Calculated properties

## CaRh₂Ge₂ [No. 129]
PET-OMat-S (machine-learned potential) results
compression modulus: 113 GPa

## Cu3TaSSe3 [R3m]
DFT-r2SCAN results
compression modulus: 39 GPa